DFT results

Task: estimate the DFT (r2SCAN) result for a randomly mixed alloy of La3Ir0.5Sb0.5O7 (Cmcm).
Answer: formation energy -3.01 eV atom⁻¹

Q: What does r2SCAN+rVV10 give for Cs3Au2Br11(010) (P21/c) (top layer Br, then Cs)?
A: The occupied surface-state energy referenced to the valence band top is 0.46 eV, the onset of empty surface states below the bulk CB edge is 0.32 eV and the isotropic surface stress f (tensile positive) is 0.1 N/m.

Task: estimate the DFT (r2SCAN) result for antimony dissolved at low concentration in Sr11In7 (Fm-3m) (remark: it replaces In; with a chemical potential of -0.97 eV for the replaced atom).
Answer: solution energy relative to the elemental solute -2.85 eV

Q: What does r2SCAN with HSE06 band edges give for In on Si's site in FeSi2 (Cmce) (site 16g at 0.13 0.23 0.45)?
A: The 0–0 transition energy for electron capture starting from charge state 0 is 1.23 eV, the Franck–Condon shift for electron capture at charge 0 is 0.20 eV, the mean phonon energy of the q → q − 1 electron-capture transition with q = 0 is 46 meV, the lower bound on the electron–phonon coupling strength (Huang–Rhys S) for electron capture at defect charge 0 is 4.3, the classical barrier height Eb for radiationless electron capture at defect charge 0 is 1.37 eV and the free-to-bound emission peak (radiative electron capture, initial q = 0) is 1.04 eV.

Q: What does DFT (r2SCAN) give for neutral V_{O} in CaCTeO5 (Pbca) (site 8c at 0.16 0.5 0.42, O-rich)?
A: The defect formation energy (no ionic relaxation) is 3.43 eV and the change in total magnetization is 0.0 μ_B.

Q: What does hybrid DFT (HSE06) give for half-Heusler TaCoSn(311) (top layer a half layer of Sn, then Ta, from the bulk band edges)?
A: The ionization potential is 5.20 eV.

Q: What does r2SCAN with HSE06 band edges give for Ti_{Al} in wurtzite AlN (in the growth that favours it most)?
A: The defect formation energy with EF halfway between the VBM and CBM is 1.16 eV.

Task: estimate the r2SCAN+rVV10 result for C8H4ClN2OTl(011) (P21/c) (top layer N (out of ON), then a half layer of C, TlCl, O, O (out of ON) and C, from the bulk band edges).
Answer: electron affinity (EA) 2.63 eV